Calculated properties

DFT-r2SCAN predicts that CoPd5Si2 (No. 26) has an E_f of -0.47 eV/atom. DFT-r2SCAN gives Fe3Si4Y2 (No. 63) an E_f of -0.51 eV/atom.